According to DFT (PBEsol), tetragonal Rh8Au (I4/mmm) has a DOS within ~0.2 eV of E_F of 1.552 states/eV per atom.

According to HSE06 hybrid DFT, tetragonal LaScSb (I4/mmm) (remark: doubtful: it includes the strain energy of another functional's geometry) has a formation energy from the elements of -1.03 eV/atom.